gaseous Ge(O)Me2⁺ (doublet, cation of: dimethyloxogermanium) was studied in ωB97X-D3(BJ), where its zero-point energy equals 2.054 eV.